Computed values

Task: estimate the r²SCAN+rVV10 result for Mn$_{Lu}$ in fergusonite NbLuO$_{4}$ in C2/c, No. 15 (1 of 4 replaced).
Answer: substitution energy 6.42 eV

Q: What does DFT (PBEsol) give for Ga$_{Al}$ in tetragonal AlCo$_{2}$Ta$_{2}$ in P4/mbm, No. 127 (1 of 6 replaced)?
A: The substitution energy is 0.21 eV.

Task: estimate the DFT (PBEsol) result for Ti$_{As}$ in a sheet of InAsS$_{3}$ (1 of 4 replaced).
Answer: substitution energy -2.73 eV

Task: estimate the MACE-MPA-0 (machine-learned potential) result for Ga$_{Zn}$ in cubic ZnMn$_{3}$C in Pm$\bar{3}$m, No. 221 (1 of 7 replaced).
Answer: substitution energy -0.66 eV

Q: What does PET-OMat-S (machine-learned potential) give for Co$_{Ni}$ (5-fold site) in orthorhombic Ni$_{3}$CuSr$_{2}$Sb$_{4}$ in C222, No. 21 (1 of 9 replaced)?
A: The substitution energy is 0.53 eV.

Task: estimate the rVV10 result for Bi substituting for S in Zr5S2Se8 in P-1 (1 in 4).
Answer: substitution energy 3.12 eV

Task: estimate the DFT (PBEsol) result for Fe$_{Ni}$ in cubic Ni$_{3}$Ta in Pm$\bar{3}$n, No. 223 (1 of 24 replaced).
Answer: substitution energy 0.61 eV

Task: estimate the r²SCAN+rVV10 result for Ag$_{Cu}$ (6-fold site) in eta-Cu$_{3}$Ti$_{3}$O (1 of 12 replaced).
Answer: substitution energy 0.70 eV